{"compound": "AuCN", "space_group": "P6mm", "method": "HSE06+D3", "calculated energy gap [eV]": 2.45}